Computed values

According to vdW-DF2, P(N) (site 4 of 4) in ZrTi2N3 in P-3m1 (1 out of 24) (remark: doubtful: it includes the strain energy of another functional's geometry) has a substitution energy E_sub of 4.06 eV.
At the DFT-PBEsol level, a neutral Ru vacancy (site 3 of 5) in Ru5Rh4Pt in Pm (40-atom cell, from the pure elements) shows a formation energy E_f of 2.22 eV.
According to vdW-DF-cx, In substituting for Si in La2Ni2GeSi in P4mm (1 in 4) has a density of electronic states g(E) within roughly 0.4 eV on either side of the Fermi level of 0.845 states/eV per atom.
At the hybrid DFT (HSE06) level, Ca2PbBr6 (10-10) in P-31m (film thickness 12.6 Å) shows an average distance from each atom to its closest neighbor of 2.844 angstrom, a height difference between the highest and lowest nuclei in the film of 11.11 angstrom and a separation of the closest pair of atoms of 2.775 angstrom.
At the hybrid DFT (HSE06) level, V(Pd) (q = 0) (next to 3 Cu, 2 In and 7 Pd) in Pd4CuIn in C2/m (supercell size: 36 atoms) shows a density of electronic states g(E) within roughly 0.4 eV on either side of the Fermi level of 0.284 states/eV per atom.
At the DFT-PBEsol level, Hf(Sr) (site 2 of 2) in Sr3TaAl2O9 in P-3m1 (1 out of 9) shows a density of electronic states g(E) within roughly 0.4 eV on either side of the Fermi level of 0.300 states/eV per atom.
According to hybrid DFT (HSE06), MnCo5Ga4 (110) in P4/mmm (film thickness 4.0 Å) has a density of electronic states g(E) within roughly 0.2 eV on either side of the Fermi level of 0.201 states/eV per atom, a spin polarization P close to the Fermi level of 19.36 % and a maximum atom-resolved spin moment of 3.989 μB.
According to PBEsol+DMFT, V(O) (q = 0) (6-fold site) in MgCuO2 in Cmme (supercell size: 32 atoms) has a max. long-lived d moment (PM state) of 0.876 μB and a largest instantaneous d-shell moment m_inst of 0.946 μB.
At the DFT-PBEsol level, Al2Ga4NP3As2 in Pm shows a cell volume per atom of 19.3 Å^3/atom.
At the PET-MAD-S 1.6 (machine-learned potential) level, Ru3GeSi2 in P4/mmm shows a c44 of 102.0 GPa, a ν_VRH of 0.265, a longitudinal wave velocity of the polycrystalline aggregate of 6.384 km s⁻¹, a vt (polycrystal) of 3.609 km s⁻¹ and a ΘD (elastic) of 510.8 K.
At the DFT (LDA) level, antiferroelectric KCN (001) (film thickness 15.8 Å) shows an E_vac − E_VBM of 6.38 eV.
At the DFT (r2SCAN) level, HgIn2PbBr4 in C2/m shows a direction-averaged hole mass mh (harmonic mean) of 0.638 mₑ, a G_Hill of 7.57 GPa, a Young's modulus E in the Hill approximation of 19.69 GPa, a ν_VRH of 0.300, a longitudinal wave velocity of the polycrystalline aggregate of 2.115 km s⁻¹ and a vt (polycrystal) of 1.130 km s⁻¹.
At the DFT (r2SCAN) level, HfNbIn (110) in I4mm (film thickness 22.6 Å) shows a surface energy σ of 1.79 J/m².
At the DFT (r2SCAN) level, ordered Sr0.5Ca1.5Ge in Pmc2_1 shows a ΔHf of -0.72 eV per atom.
At the DFT (LDA) level, V(La) (q = 0) in La2Ru3RhGe4 in P-4m2 (supercell size: 30 atoms) shows a density of electronic states g(E) within roughly 0.4 eV on either side of the Fermi level of 0.507 states/eV per atom.
At the vdW-DF2 level, VZnPt7 in Imm2 (remark: doubtful: it includes the strain energy of another functional's geometry) shows a VZn8–VPt8 mixing energy (I4/mmm endmembers as reference) of -115.0 meV/atom.